Q: What does PET-OMAD-S (machine-learned potential) give for TaNbSb2 (Pc)?
A: The formation energy from the elements is -0.13 eV per atom.

Q: What does rev-vdW-DF2 give for arsenic sulfoiodide (#62) (biaxially strained by +2% in the (001) plane)?
A: The calculated min. direct gap is 1.465 eV.

Q: What does SevenNet-l3i5 (machine-learned potential) give for the tantalum tungsten nitride Ta₃WN₄ (#44)?
A: The atomic volume is 10.8 Å³ per atom.

Task: estimate the DFT-r2SCAN result for PtNi7Ge7Si (Cm) (-1.6% biaxial strain in the (001) plane).
Answer: near-Fermi-level density of states (DOS, window half-width ≈ 0.4 eV) 0.281 states/eV per atom, E_strained − E_unstrained 4.378 meV per atom and mean in-plane normal stress in the tension-positive convention -3.393 GPa

Task: estimate the HSE06@PBE result for weberite-type Y₃TaO₇ (#20) ([010] axis strained by +2%, remaining dimensions unchanged).
Answer: calculated min. direct gap 5.660 eV

Task: estimate the PW91 result for Ni2Ge (P63/mmc) (remark: doubtful: it includes the strain energy of another functional's geometry).
Answer: formation energy from the elements -0.20 eV per atom
Measurements on Ni2Ge (Pnma) find a formation enthalpy of -0.3804 eV/atom.

Q: What does DFT-PBEsol give for the palladium nickel silicide PdNi₃Si₈ (#65)?
A: The volumetric mass density is 5.098 g/cm³, the nearest-neighbor distance averaged over all atoms is 2.349 Å, the unit-cell edge length a is 7.708 Å, the cell length b is 11.13 Å, the lattice parameter c is 3.851 Å and the mean Pd-site bond distance (CN = 8) is 2.448 Å.

Task: estimate the DFT-PBE result for InGaPAs (#8) (biaxially strained by -1.5% in the (001) plane).
Answer: atomic volume 24.5 Å³ per atom